Computed values

## CsNdCr2O8 (space group P2/c)
r²SCAN results
DOS effective mass md* of the conduction band: 14 mₑ
effective density of states at the conduction band edge at 300 K: 1.4e+21 per cm³
energy offset of the second conduction band from the first: 0.00 eV
mh: 11 mₑ
density-of-states mass md* for holes: 15 mₑ
300 K effective density of valence-band states NV: 1.4e+21 per cm³

## Fe3(H2)4(PO4)2 (space group P-1)
r2SCAN+rVV10 results
V/N: 8.9 Å^3/atom

## La3Rh4As4 (space group Immm)
r²SCAN results
average Bader volume per La atom: 20.9 Å³
average Bader volume per Rh atom: 19.9 Å³
average Bader volume per As atom: 20.1 Å³

## Sc2Rh5ZnGe2 (space group P4/mbm)
r²SCAN results
modulus of the zinc nuclear quadrupole coupling e²Qq/h: 0.610 MHz
highest-frequency Zn NQR line: 0.183 MHz
principal EFG component Vzz at the Ge site: -3.59 ×10²¹ V/m²
germanium electric field gradient (EFG) asymmetry parameter: 0.11
modulus of the germanium nuclear quadrupole coupling e²Qq/h: 17.0 MHz
highest-frequency Ge NQR line: 2.83 MHz